First-principles data

amorphous Si3N4 with 4.3 NH2 and 4.3 NH per nm², WF6 adsorbed on a full inhibitor layer of acetic acid (bound by AcOH + NH2* → C2H3O2* + NH3; 4.3 per nm²), 1.16 nm² cell by r2SCAN+rVV10 (remark: one patch of a glass that a learned potential made; the slab has a lower form) -> shortest F–H distance between the molecule and the surface (F in the molecule, H in the surface) 2.40 Å, precursor W height relative to the top of the undisturbed layer (highest heavy atom) 0.9 Å, Bader charge of the adsorbate -0.03 e
the reaction CH2CCH2* → CH2C* + CH2* on Si-terminated tetragonal WSi2(112) by optB88-vdW//rev-vdW-DF2 (remark: not checked against measurements; the surface itself rearranges) -> energy change of the surface reaction, each species adsorbed on its own -0.08 eV
P2 on the Al-terminated (100) surface of RuAl by rev-vdW-DF2 (remark: this method missed its lab check) -> formation energy ΔEf with respect to gaseous PH3 and H2 -1.50 eV
reaction NbCp(CO)2* → Nb(CO)2* + (Cp)* on Si-terminated NbSi2(10-12) by optB88-vdW//rev-vdW-DF2 (remark: the same calculation in rev-vdW-DF2 missed its lab check; a much lower path may exist; DFT didn't follow the whole path) -> forward activation barrier from the adsorbed reactant 2.20 eV
H-covered GaP(001)-2×2, reaction In(CH3)3(g) + H* → In(CH3)2* + CH4(g) (exchange with a surface group; the molecule's C atom bonds to the surface group's H atom, and the rest of the molecule stays on the surface) at a surface P atom, one H on each dimer, 1.18 nm² cell by rev-vdW-DF2//r2SCAN+rVV10 (remark: not checked against measurements) -> activation energy from the adsorbed state 0.77 eV, transition-state energy relative to the separated reactants -0.06 eV, backward barrier from the adsorbed products 1.66 eV, ΔE‡_overall, largest rise from any state to a subsequent one, desorption step included 0.77 eV
clean molybdenum (110) surface, reaction Hhfac → C5HF6O2* + H* (by C-H scission; Hhfac = hexafluoroacetylacetone (enol)), 1.12 nm² supercell by optB88-vdW//r2SCAN+rVV10 (remark: not checked against measurements) -> reaction energy with the products still adsorbed and the surface annealed, referenced to the separated reactants -3.42 eV
the aqueous cleavage of the Si-N bond of Si(NHSiH3)3-NH2 (a cluster model of silicon nitride) by water (helped by NH4⁺), 3 further explicit waters, etchant at 1 mol/L, associative path by LC-ωPBE-D3(BJ)/SMD//B3LYP-D4 (remark: this method missed its lab check) -> complexation free energy at 25 °C (reactant complex minus separated reactants) 18.6 kJ mol⁻¹, Gibbs free energy of the intermediate (adduct) relative to the separated reactants at 25 °C 6.5 kJ mol⁻¹, relative free energy of TS2 at 25 °C (Si-N cleavage, separated reactants taken as zero) 12.0 kJ mol⁻¹, relative Gibbs energy of the post-reaction complex (25 °C, separated reactants as zero) -30.6 kJ mol⁻¹
an N dangling bond (backed by two Si) with added H near the interface of SiO2 on Si3N4, 3.7 Å into the amorphous Si3N4 from interface 2 by HISS (remark: one site in one model; the defect moves or rebonds away from this site; a lower structure may be missing; not checked against measurements) -> E_bind of H (isolated-atom reference, positive = stable against loss of the atom), EF at the amorphous Si3N4 VBM 3.17 eV
(111) face of silicon with F at a coverage of 2.6 nm⁻² substituting for H in an original termination of one H per outermost atom, recoil ejection of SiF from the surface, COM kick to SiF along the outward normal, E_recoil = 7.678 eV, 3 Si-Si bonds to slab, group's Si at depth 1.62 Å from topmost atom, A_cell = 1.15 nm², T = 0 K, one run by r2SCAN molecular dynamics -> force on SiF at 10.3 fs (positive back toward the surface) 3.77 eV/Å, force on SiF at 20.8 fs (positive back toward the surface) 4.87 eV/Å, force on SiF at 34.3 fs (positive back toward the surface) 2.67 eV/Å, force on SiF at 52.3 fs (positive back toward the surface) 1.16 eV/Å, force on SiF at 74.8 fs (positive back toward the surface) 1.23 eV/Å, force on SiF at 107.8 fs (positive back toward the surface) 0.60 eV/Å
pair of neutral H and Si atoms in vacuum, pair energy minus the sum of the isolated-atom energies, lowest state found by scalar-relativistic ωB97M-V (remark: not checked against measurements) -> two-body interaction energy at 1.2 Å separation -1.930 eV
amorphous SiO2 surface at a coverage of 4.1 Si-CH3 groups per nm², O atom (in OH; bonded to H, and to Si of the surface; donating an H bond to O) of reacted H2O2 (split into OH (on Si) and CH4O (with CH3 from the slab, with no bond to the surface)), adsorbed at a surface density of 0.69 × 10¹⁴ per cm² by r2SCAN+rVV10 (remark: one small patch, and a learned potential made the glass; other products may be lower) -> bond length d(O-H) 0.98 Å, oxygen–silicon bond distance to the surface 1.60 Å, H···acceptor distance of the hydrogen bond donated to O 1.69 Å, z coordinate relative to the highest non-hydrogen atom of the slab without adsorbate -0.6 Å
In-Zn-O in the amorphous phase (In:Zn at. ratio 5:1), O atom (bonded to 3 In and 1 Zn; 2.61 Å from the defect) at an O vacancy holding one H (charge +1; as H on metal; the missing O was bonded to 4 In; nearest metals In at 2.2 Å, In at 2.3 Å, In at 2.5 Å, In at 2.7 Å and Zn at 2.9 Å) by HSE06 on r2SCAN geometries (remark: such values missed their lab check; a learned potential made the glass) -> ¹⁷O quadrupole coupling C_Q (eQV_zz/h) -1.57 MHz
zero-bias MIM junction of FE Hf0.5Zr0.5O2(001) (Pca2_1) with W(110) on both sides, 8 cation planes thick, ordered alloy, bcc W strained to fit the film, abrupt single-domain model, polarization counted from cubic fluorite, with 1/2 H added for each outermost cation at its top interface, polarized away from the top interface, at the interface that the polarization points toward by r2SCAN+rVV10 (remark: not checked against measurements) -> interlayer spacing between the last cation layer of the film and the first electrode layer 2.56 Å, out-of-plane buckling of the electrode's atomic layer adjacent to the film 0.35 Å, QTAIM charge per unit area on the closer half of the electrode -0.07 e/nm², average net Bader charge of the outermost O in the film -1.26 e, height of the film's outermost O atom relative to its last cation plane 0.91 Å
AlMe2Cl adsorbed on fluorinated β-Ga2O3(010), with 2.9 terminal F and 8.7 bridging F per nm², molecular adsorption, coverage 0.73 nm⁻² by ωB97M-V//r2SCAN+rVV10 (remark: not checked against measurements; counts from the monomer, though the vapour can be largely dimers; the surface is metastable, as it has a lower form; at best metastable, as a reacted form is lower in r2SCAN+rVV10) -> energy of adsorption, negative when adsorption is favorable -2.34 eV
amorphous HfO2 with 6.7 OH/nm², bis(ethylcyclopentadienyl)ruthenium adsorbed on a full inhibitor layer of butylphosphonic acid (bound by BuPO3H2 + OH* → PC4H10O3* + H2O; 3.3 per nm²), surface cell area 1.19 nm², p = 10 Pa by transition-state theory on ωB97M-V//r2SCAN+rVV10 (remark: not checked against measurements; one patch of a glass that a learned potential made; with estimated vibrations) -> log10 of the equilibrium fractional coverage by the intact molecule at 250 °C, ignoring reactions -6.2
amorphous HfO2 on amorphous In2O3, O atom (bonded to 3 Hf at 2.06 to 2.21 Å; 1.4 Å into the amorphous HfO2 from the interface) in a stack by r2SCAN ΔSCF on HSE06 geometries (remark: atoms' shifts narrowly missed their lab check; one small model of the interface; includes this model's interface dipole) -> O 1s core-electron binding energy shift (ΔCEBE), with the a-In2O3 interior average set to zero 0.22 eV